Task: estimate the r²SCAN+rVV10 result for the reaction iPrOH → OiPr* + H* (by O-H scission, with the H going to the surface's N; iPrOH = isopropanol) on bare TiN(100) (1.16 nm² cell).
Answer: transition-state Bader charge of the reacting Ti atom 1.94 e, transition-state Bader charge of the reacting N atom -1.78 e, transition-state Bader charge of the reacting O atom -1.20 e and transition-state Bader charge of the reacting H atom 0.52 e

Task: estimate the r²SCAN+rVV10 result for the etch step CH3Cl(g) → CH3 (on 1 O) + Cl (on 1 Ti) (CH3Cl breaking its C-Cl bond) on adsorbate-free rutile-type TiO2(110) (1.15 nm² cell) (remark: sensitive to the slab's thickness).
Answer: transition-state Bader charge of the reacting Ti atom 2.34 e, transition-state Bader charge of the reacting O atom -1.05 e, transition-state Bader charge of the reacting C atom 0.13 e and transition-state Bader charge of the reacting Cl atom -0.52 e

Task: estimate the r²SCAN+rVV10 result for the reaction Hf(NMe2)4 → C8H23HfN4* + H* (by C-H scission; Hf(NMe2)4 = tetrakis(dimethylamido)hafnium) on bare (001) face of TiSi2 in the C54 structure (Strukturbericht notation) (1.57 nm² cell) (remark: the slab has a lower form).
Answer: transition-state Bader charge of the reacting Ti atom 1.37 e, transition-state Bader charge of the reacting Si atom -0.62 e, transition-state Bader charge of the reacting C atom 0.08 e and transition-state Bader charge of the reacting H atom -0.37 e

Q: What does r²SCAN+rVV10 give for the etch step CH3Cl(g) → CH3 (on 1 O) + Cl (on 1 Ti) (CH3Cl breaking its C-Cl bond) on SrTiO3(001) (tetragonal phase, TiO2 termination, no adsorbates) (1.21 nm² cell)?
A: The transition-state Bader charge of the reacting Ti atom is 2.30 e, the transition-state Bader charge of the reacting O atom is -1.24 e, the transition-state Bader charge of the reacting C atom is 0.12 e and the transition-state Bader charge of the reacting Cl atom is -0.54 e.